Computed values

We ran RPA+ on HSE06's orbitals on W(i) diffusion in diamond-cubic silicon (q=0) (remark: At the highest saddle the closed shell isn't the lowest electronic state; If the spin changes on the way, to 2 unpaired electrons, the barrier in r2SCAN could be as low as 2.33 eV; If the spin changes on the way, to 2 unpaired electrons, the barrier in HSE06 could be as low as 2.27 eV; If the spin changes on the way, to 4 unpaired electrons, the barrier in r2SCAN in the smaller cell could be as low as 2.49 eV) and found that its E_m (3D) is 2.66 eV.
We ran RPA+ on HSE06's orbitals on K migration by the interstitial mechanism in Y2O3 (bixbyite, charge +1) (remark: this method missed its lab check) and found that its E_m (3D) is 1.66 eV.
We ran r2SCAN+rVV10 on a learned potential's paths on C vacancy diffusion in graphite (carbon) [No. 194] (path: the easiest) and found that its activation barrier for hopping is 1.07 eV.
When Ti(i) diffusion in zircon-type hafnium orthosilicate (q=+4) is calculated with HSE06 (remark: r2SCAN's barrier changed by +0.55 eV from the smaller supercell to the larger, so it may not be converged in the cell's size; this method missed its lab check), the E_m along [0 0 1] is 1.20 eV.